First-principles data

bare TiN(100), surface Ti atom (bonded to 5 N, and to O of the adsorbate; 0.2 Å above the adsorbate-free surface's top heavy atom) beside intact adsorbed acetone, coverage 0.86 per nm² by RPBE ΔSCF on r²SCAN+rVV10 geometries (remark: its lab check passed, but had no case like this) -> Ti 2p3/2 binding energy shift relative to the substrate peak 0.68 eV